Ti9Ta3Sn3C8Bi3 (Pm) by r2SCAN meta-GGA -> E_form -0.70 eV atom⁻¹
TaTi2O2N (P3121) by r2SCAN meta-GGA -> E_form -2.30 eV atom⁻¹
Th2C (R-3m) by r2SCAN+D4 -> E_form -0.27 eV atom⁻¹
Bi2Ni9S8 (P4/mmm) by r2SCAN meta-GGA -> E_form -0.40 eV atom⁻¹
InBiLa2N2 (P63mc) by HSE06 hybrid DFT -> E_form -0.83 eV atom⁻¹
Ca6Br2O12 (P-1) by r2SCAN+rVV10 -> E_form -2.00 eV atom⁻¹
Sc2Lu5Gd3H10O10 (P-4m2) by HSE06 hybrid DFT -> E_form -2.31 eV atom⁻¹
Y5Ni2Sb (I4/mcm) by r2SCAN meta-GGA -> E_form -0.55 eV atom⁻¹